First-principles data

We ran ωB97M-V//ωB97X-D3(BJ) on gaseous Pt(MeCp)Me3 (name: trimethyl(methylcyclopentadienyl)platinum) (remark: not checked against measurements) and found that its vertical ionization energy is 7.90 eV, its adiabatic ionization energy is 7.54 eV, its adiabatic electron affinity (the anion is rearranged) is 0.23 eV and its anion vertical detachment energy (the anion is rearranged) is 2.95 eV.
When gaseous Mo(NtBu)Br2 (name: dibromo(tert-butylimido)molybdenum) is calculated with PBE0-D3(BJ)//ωB97X-D3(BJ) (remark: not checked against measurements), the vertical ionization energy is 7.97 eV, the adiabatic ionization energy is 7.72 eV and the vertical electron affinity is 1.35 eV.
When gaseous AuMe(CO) (name: carbonyl(methyl)gold) is calculated with CCSD(T)//ωB97X-D3(BJ) (remark: not checked against measurements), the vertical ionization energy is 9.64 eV, the adiabatic ionization energy is 9.34 eV, the adiabatic electron affinity is 0.10 eV and the anion vertical detachment energy is 0.73 eV.
We ran ωB97M-V//ωB97X-D3(BJ) on gaseous PO(OMe) (name: methoxooxophosphorus) (remark: not checked against measurements) and found that its vertical ionization energy is 10.82 eV, its adiabatic ionization energy is 10.52 eV, its adiabatic electron affinity is 0.20 eV and its anion vertical detachment energy is 0.65 eV.